DFT results

Calculations on CF2 adsorbed on AlN(0001), with NH2 on three in four of the top Al atoms and NH3 on the rest (coverage 1.00 per nm², intact) with rev-vdW-DF2//r²SCAN+rVV10 (remark: not checked against measurements; the slab has an unscreened polarization field; at best metastable, as a reacted form is lower in r2SCAN+rVV10) yield an adsorption energy (negative if bound) of -0.24 eV.